Simulation summary

| compound | space group | case | theory | remark | result |
|---|---|---|---|---|---|
| VPtSe3Te | Pm | sheet, N = 2 layers | HSE03 | - | net magnetic moment μ 0.17 μB/atom |
| SrMgZn | P-6m2 | substitutional Cd impurity at the Zn site (Cd_{Zn}), 1 out of 12 | PBEsol | - | substitution energy -0.29 eV |
| PdNb2S6 | C2/m | substitutional Br impurity at the S site (Br_{S}) (site 2 of 3), 1 out of 18 | HSE06+D3(BJ) | - | substitution energy 0.31 eV |
| Ti8In2C3N3 | P-3m1 | substitutional W impurity at the Ti site (W_{Ti}) (next to 6 C), 3.12% W doping | HSE06 | - | mean density of states in a window of roughly ±0.4 eV centred on EF 0.270 states/eV per atom |
| Ba3Pd7In2 | C2/m | substitutional Zn impurity at the In site (Zn_{In}), 1 out of 6 | HSE06 | - | mean density of states in a window of roughly ±0.4 eV centred on EF 0.338 states/eV per atom |
| Ir2Co2PtAl5 | C2/m | neutral Al vacancy (V_{Al}) (next to 6 Al, 3 Co, 3 Ir and 2 Pt), supercell of 30 atoms | rMS-RPBEl | - | mean density of states in a window of roughly ±0.4 eV centred on EF 0.358 states/eV per atom |
| PdNb2S4Se2 | C2/m | substitutional Ga impurity at the Pd site (Ga_{Pd}), 1 out of 5 | TM | doubtful: it includes the strain energy of another functional's geometry | substitution energy 0.31 eV |
| delafossite AgInO2 | R-3m | Fe substituting for In, 14.3% Fe | PBEsol | - | net spin magnetisation per cell 1.073 μB; maximum site-projected spin moment 1.068 μB |
| BaMoO3 | P6_3/mmc | substitutional Bi impurity at the Mo site (Bi_{Mo}), 1 out of 8 | r2SCAN | - | mean density of states in a window of roughly ±0.4 eV centred on EF 0.372 states/eV per atom |
| Fe2Al | I4/mmm | (110) facet, slab thickness = 10.1 Å | PBEsol | - | mean density of states in a window of roughly ±0.2 eV centred on EF 0.943 states/eV per atom; spin polarisation near the Fermi level -2.01 %; maximum site-projected spin moment 2.081 μB |
| GaAl2P2As | Cm | neutral Ga interstitial, 36-atom cell, from the pure elements | r2SCAN | - | formation enthalpy 3.84 eV |
| ScIr2Ga4 | R-3m | (0001) facet, slab thickness = 13.8 Å | r2SCAN+D3(BJ)+SOC | - | theoretical band-gap energy 0.00 eV |
| CsK2HSe2O8 | Cm | - | vdW-DF-cx | doubtful | hole effective mass (harmonic mean over directions) 3.351 mₑ |
| Na4TiO4 (sodium orthotitanate) | P-1 | - | HSE06 | - | theoretical largest Eg near the Fermi energy 4.953 eV; theoretical HOMO-LUMO gap 4.953 eV |
| Zr3Au2In | P4/mmm | neutral Zr vacancy (next to 8 Au and 4 Zr), 24-atom cell | PBEsol | - | mean density of states in a window of roughly ±0.4 eV centred on EF 0.883 states/eV per atom |
| Y3Pt2AgIn3 | P-62m | (10-10) facet, slab thickness = 20.0 Å | r2SCAN | - | E_vac − EF 3.46 eV |